Simulation summary

* the reaction CH2CNCH* → CH2CNC* + H* on Ir(111): harmonic transition-state theory on optB88-vdW//rev-vdW-DF2 (remark: the same calculation in rev-vdW-DF2 missed its lab check on barriers) log10 of the forward rate constant in s⁻¹ (200 °C) 5.4, log10 of the forward rate constant in s⁻¹ (300 °C) 6.7, log10 of the forward rate constant in s⁻¹ (400 °C) 7.6, log10 of the backward rate constant in s⁻¹ (300 °C, per site at unit coverages) 8.3
* reaction Ti(CH3CH(CH3)O)4* → Ti(CH3CH(CH3)O)3(CH3C(CH3)O)* + H* on Al-terminated γ-TiAl(110): harmonic transition-state theory on rev-vdW-DF2 (remark: this method missed its lab check on barriers) log10 of the forward rate constant in s⁻¹ (200 °C) -1.4, log10 of the forward rate constant in s⁻¹ (300 °C) 1.3, log10 of the forward rate constant in s⁻¹ (400 °C) 3.2, log10 of the backward rate constant in s⁻¹ (300 °C, per site at unit coverages) 2.3, log10 of the reaction probability per collision from the gas (300 °C) 0.0
* loss of one O atom from adsorbed MoOCl4 to the Mo(110) surface, leaving MoCl4* and O*, at a silicon precoverage of 10.7 atoms per nm², in-plane cell area 1.12 nm²: harmonic transition-state theory on RPBE//rev-vdW-DF2 (remark: the surface itself rearranges; an adsorbed state may be short-lived; it may split as it lands; a ligand has nearly left the adsorbed molecule; may be too fast, as any rise to the separated fragments isn't counted) log10 of the forward rate constant in s⁻¹ (200 °C) 6.0, log10 of the forward rate constant in s⁻¹ (300 °C) 7.1, log10 of the forward rate constant in s⁻¹ (400 °C) 7.9
* breakdown of Zn(C2H5)2F already adsorbed on ruthenium (0001) into Zn(C2H5)F* and C2H5*: harmonic transition-state theory on r2SCAN+rVV10//rev-vdW-DF2 (remark: the same calculation in rev-vdW-DF2 missed its lab check on barriers) log10 of the forward rate constant in s⁻¹ (200 °C) 11.9, log10 of the forward rate constant in s⁻¹ (300 °C) 12.1, log10 of the forward rate constant in s⁻¹ (400 °C) 12.2, log10 of the backward rate constant in s⁻¹ (300 °C, per site at unit coverages) 8.5